Simulation summary

In the lab, Nd2Se3 (I-43d) shows a band gap of 1.6 eV. Within HSE06, Nd2Se3 (neodymium(III) selenide) (Pnma) (remark: 4f levels left out) is found to have a computed least direct gap of 0.93 eV.
Within HSE06, yttrium iridium sulfide (Y3IrS6) (Ia-3) is found to have a computed least direct gap of 1.76 eV.
K2TiO2(O2) (C2/c) was studied in HSE06, where its computed least direct gap equals 5.08 eV.
copper zinc gallium telluride (CuZn2GaTe4) (I-4) was studied in HSE06, where its computed least direct gap equals 1.48 eV.
Within HSE06, ScO(OH) (scandium oxyhydroxide) (I4/m) is found to have a computed least direct gap of 4.77 eV.
Within HSE06, Zn2Be4SeS5 (P1) is found to have a computed least direct gap of 4.08 eV.
YHf2ZrN5 (Cmcm) was studied in r2SCANh, where its computed least direct gap equals 1.39 eV, its density equals 8.88 g/cm³ and its energy above competing phases equals -29 meV/atom.
AlSbO3 (R-3) was studied in HSE06+D3, where its computed least direct gap equals 4.67 eV, its computed band gap with spin-orbit coupling equals 3.67 eV, its density equals 4.91 g/cm³ and its energy above competing phases equals 8 meV/atom.